First-principles data

Q: What does PET-OMAD-S+D3(BJ) (machine-learned potential) give for ScSCl (space group No. 59)?
A: The enthalpy of formation is -2.17 eV per atom.

Task: estimate the r2SCAN+D3(BJ) result for Cd2Al2Te5 (space group P-3m1).
Answer: enthalpy of formation -0.44 eV per atom

Q: What does DFT-PBEsol give for InNiGaF6 (space group No. 149)?
A: The enthalpy of formation is -2.08 eV per atom.

Task: estimate the PET-MAD-S 1.6+D3(BJ) (machine-learned potential) result for Cd2SiGeP3Sb (space group No. 1).
Answer: enthalpy of formation -0.12 eV per atom

Q: What does BEEF-vdW give for Co3PtGe4 (space group No. 12) (remark: doubtful: it includes the strain energy of another functional's geometry)?
A: The enthalpy of formation is -0.16 eV per atom.

Task: estimate the DFT-PBEsol result for SrCd5 (space group No. 216).
Answer: enthalpy of formation -0.15 eV per atom

Q: What does DFT-PBEsol give for Sn3Ge7C2 (space group No. 8)?
A: The enthalpy of formation is 0.43 eV per atom.

Q: What does rev-vdW-DF2 give for Nb2Te9 (space group No. 15)?
A: The enthalpy of formation is -0.26 eV per atom.

Q: What does DFT-PBEsol give for Rh3In4 (space group No. 166)?
A: The enthalpy of formation is -0.40 eV per atom.

Task: estimate the DFT-r2SCAN result for Au2ZnGeS4 (space group No. 31).
Answer: enthalpy of formation -0.32 eV per atom

Q: What does PET-MAD-S 1.6 (machine-learned potential) give for Au3Cu7 (space group No. 12)?
A: The enthalpy of formation is -0.03 eV per atom.

Q: What does PET-OMat-S (machine-learned potential) give for In2Ga5As6Sb (space group No. 160)?
A: The enthalpy of formation is -0.25 eV per atom.

Task: estimate the rev-vdW-DF2 result for Sn3S4Te2 (space group No. 156).
Answer: enthalpy of formation -0.13 eV per atom

Q: What does DFT-HSE06 give for PbSi9C2 (space group No. 156) (remark: doubtful: it includes the strain energy of another functional's geometry)?
A: The enthalpy of formation is 0.77 eV per atom.

Q: What does MS0 give for Zn4SSe3 (space group No. 31) (remark: doubtful: it includes the strain energy of another functional's geometry)?
A: The enthalpy of formation is -0.72 eV per atom.

Task: estimate the SCAN+rVV10 result for C6H14Cl4CoSb2 (space group P21/c) (remark: doubtful: it includes the strain energy of another functional's geometry).
Answer: enthalpy of formation -0.20 eV per atom

Q: What does DFT (LDA) give for VW3Se5Te3 (space group No. 156) (remark: doubtful)?
A: The enthalpy of formation is -0.27 eV per atom.

Task: estimate the rev-vdW-DF2 result for Y3PtCd2 (space group No. 164) (remark: doubtful: it includes the strain energy of another functional's geometry).
Answer: enthalpy of formation -0.65 eV per atom

Task: estimate the MACE-MPA-0 (machine-learned potential) result for Mn3Co4 (space group No. 139).
Answer: enthalpy of formation 0.01 eV per atom

Q: What does MS-PBEl give for TiMoTaC3 (space group No. 12) (remark: doubtful: it includes the strain energy of another functional's geometry)?
A: The enthalpy of formation is -0.48 eV per atom.

Q: What does DFT-HSE06 give for Ba2SrCu3As3 (space group No. 155) (R32 order with 58% unlike pairs) (remark: doubtful: it includes the strain energy of another functional's geometry)?
A: The enthalpy of formation is -0.91 eV per atom.

Q: What does optB88-vdW give for Sn2SSe3 (space group No. 12) (C2/m order with 39% unlike pairs) (remark: doubtful: it includes the strain energy of another functional's geometry)?
A: The enthalpy of formation is -0.23 eV per atom.

Q: What does DFT-r2SCAN give for Cs2ThCl6 (space group No. 225)?
A: The enthalpy of formation is -2.49 eV per atom.
Experiment gives Cs2ThCl6 (P-3m1) a formation enthalpy of -508.7 kcal/mol (298 K, solution calorimetry).

Task: estimate the DFT (LDA) result for Mg2HfTiN4 (space group No. 1) (remark: doubtful: it includes the strain energy of another functional's geometry).
Answer: enthalpy of formation -2.00 eV per atom